crystal & system & functional & remark & result \\
\hline
orthorhombic Pca2_1 HfO2 with La and Si on 12.5% and 6.25% of the cation sites and compensating V_O on 3.12% of the O sites & σ = 0, Hf26La4Si2O62 SQS (one configuration), monodomain, direction 1 = longest axis, direction 3 = +P defined from the fluorite structure & r2SCAN+rVV10 & not checked against measurements & piezoelectric constant e33 -0.65 C/m2; piezoelectric constant e31 -0.46 C/m2; piezoelectric constant e32 -0.36 C/m2; piezoelectric constant e15 0.55 C/m2; piezoelectric constant e24 1.38 C/m2 \\
Ca-Si co-doped wurtzite GaN with 16.7% Ca and 16.7% Si on the cation sites & (0001) film, 0% biaxial strain, one Ga32Ca8Si8N48 SQS, single-domain & r2SCAN+rVV10 & not checked against measurements & piezoelectric constant e33 0.74 C/m2; piezoelectric constant e31 -0.47 C/m2; piezoelectric constant e15 -0.32 C/m2; e31,f -0.72 C/m2 \\